Simulation summary

Calculations on antipolar Pbca HfO2 co-doped with 6.25% La on the cation sublattice and 3.12% H on the anion sublattice (zero external stress, random alloy modelled by one Hf30La2O62H2 SQS) with r2SCAN+rVV10 yield an average effective coordination number of H of 2.9 and a mean bond length around H of 2.093 Å.